{"formula": "tetragonal Zr2N", "sg": "P42/mnm", "xc": "r2SCAN", "near-Fermi-level density of states (DOS, window half-width ≈ 0.4 eV) [states/eV per atom]": 0.460}
{"formula": "WMoTe4", "sg": "P21/m", "xc": "PBE+D3(BJ)", "near-Fermi-level density of states (DOS, window half-width ≈ 0.4 eV) [states/eV per atom]": 0.335}
{"formula": "rhombohedral Al2Ru4NbTi", "sg": "R-3m", "xc": "PBEsol", "remark": "doubtful", "near-Fermi-level density of states (DOS, window half-width ≈ 0.4 eV) [states/eV per atom]": 0.449}
{"formula": "trigonal Pt3S2Se4", "sg": "P3m1", "case": "P dopant on a S site (PS) (site 2 of 2), 1 out of 8", "xc": "PBE+D3(BJ)", "remark": "doubtful: the average over energy may be far from the value at the Fermi level itself, and can even change the other way", "near-Fermi-level density of states (DOS, window half-width ≈ 0.4 eV) [states/eV per atom]": 0.219}
{"formula": "monoclinic ordered Ge0.5Si4.5C2", "sg": "Cm", "case": "As dopant on a Si site (AsSi) (site 4 of 9), 1 out of 18", "xc": "r2SCAN", "near-Fermi-level density of states (DOS, window half-width ≈ 0.4 eV) [states/eV per atom]": 0.129}
{"formula": "marcasite FeTe2", "case": "neutral Fe vacancy (VFe), 24-atom simulation cell", "xc": "PBEsol", "near-Fermi-level density of states (DOS, window half-width ≈ 0.4 eV) [states/eV per atom]": 0.472}
{"formula": "tetragonal Al3Zr", "xc": "r2SCAN", "near-Fermi-level density of states (DOS, window half-width ≈ 0.4 eV) [states/eV per atom]": 0.255}
{"formula": "rhombohedral HfSrP2", "sg": "R-3m", "case": "Y dopant on a Sr site (YSr), 1 out of 7", "xc": "PBEsol", "near-Fermi-level density of states (DOS, window half-width ≈ 0.4 eV) [states/eV per atom]": 0.173}
{"formula": "orthorhombic SnMg14Sb", "sg": "Amm2", "xc": "LDA", "remark": "doubtful", "near-Fermi-level density of states (DOS, window half-width ≈ 0.4 eV) [states/eV per atom]": 0.371}
{"formula": "trigonal MoW2NbS8", "sg": "P3m1", "case": "Bi dopant on a W site (BiW) (site 1 of 2), 1 out of 6", "xc": "GFN1-xTB (tight binding)", "near-Fermi-level density of states (DOS, window half-width ≈ 0.4 eV) [states/eV per atom]": 0.327}
{"formula": "face-centered cubic Au", "case": "neutral vacancy (VAu), 27-atom simulation cell", "xc": "PBEsol", "remark": "doubtful: the k-mesh, or the interpolation on it, may be too coarse", "near-Fermi-level density of states (DOS, window half-width ≈ 0.4 eV) [states/eV per atom]": 0.244}
{"formula": "alpha-AgF2", "sg": "Pbca", "xc": "r2SCAN", "near-Fermi-level density of states (DOS, window half-width ≈ 0.4 eV) [states/eV per atom]": 0.502}
{"formula": "rhombohedral NbTaCN", "sg": "R3m", "case": "neutral O in an interstitial position (O_i), 28-atom simulation cell", "xc": "PBE", "near-Fermi-level density of states (DOS, window half-width ≈ 0.4 eV) [states/eV per atom]": 0.307}
{"formula": "monoclinic Hf3CN2", "sg": "P2/m", "case": "O dopant on a N site (ON) (site 1 of 3), 1 out of 8", "xc": "PBE", "near-Fermi-level density of states (DOS, window half-width ≈ 0.4 eV) [states/eV per atom]": 0.262}
{"formula": "cubic SnAl3Ni4", "sg": "Im-3m", "xc": "LAK", "near-Fermi-level density of states (DOS, window half-width ≈ 0.4 eV) [states/eV per atom]": 0.380}
{"formula": "Ta5NbC6", "sg": "P2/m", "case": "P substituting for C (site 3 of 4), 16.7% P", "xc": "PBEsol", "near-Fermi-level density of states (DOS, window half-width ≈ 0.4 eV) [states/eV per atom]": 0.394}